With DFT-r2SCAN, we obtain for Ti₇WN₈ in P4̄3m a shear elastic modulus of 184 GPa and a Young's modulus of 460 GPa.
With r²SCAN+rVV10, we obtain for Cu₁₂Sb₃AsS₁₆ in Amm2 a shear elastic modulus of 31 GPa and a Young's modulus of 82 GPa.
Calculations on Hf₂S₃ in C2/m with DFT-r2SCAN yield a shear elastic modulus of 55 GPa and a Young's modulus of 138 GPa.
With DFT-r2SCAN, we obtain for Al₄SiC₄ in I4̄2m a shear elastic modulus of 137 GPa and a Young's modulus of 323 GPa.
With r²SCAN+rVV10, we obtain for K₈Hg₂In₅VTe₁₆ in P4̄2m a shear elastic modulus of 13 GPa and a Young's modulus of 33 GPa.
With DFT-r2SCAN, we obtain for ZnZr₈N₄ in I4/m a shear elastic modulus of 70 GPa and a Young's modulus of 182 GPa.
Calculations on Cd₂As₂Te in P222₁ with DFT-r2SCAN yield a shear elastic modulus of 17 GPa and a Young's modulus of 45 GPa.
With DFT-r2SCAN, we obtain for NaLaMgTeO₆ in P2₁ a shear elastic modulus of 70 GPa and a Young's modulus of 177 GPa.
Calculations on Pa₃Si₅Se₂ in I4/mmm with DFT-r2SCAN yield a shear elastic modulus of 61 GPa and a Young's modulus of 155 GPa.
Calculations on ScNb4Ge3 in I4/mcm with DFT-r2SCAN yield a shear elastic modulus of 89 GPa and a Young's modulus of 226 GPa.
With r²SCAN+U, we obtain for TiRuCl₆ in Fdd2 a shear elastic modulus of 18 GPa and a Young's modulus of 44 GPa.
Calculations on Sr₂Nb₂O₅N in P4/nbm with DFT-r2SCAN yield a shear elastic modulus of 103 GPa and a Young's modulus of 261 GPa.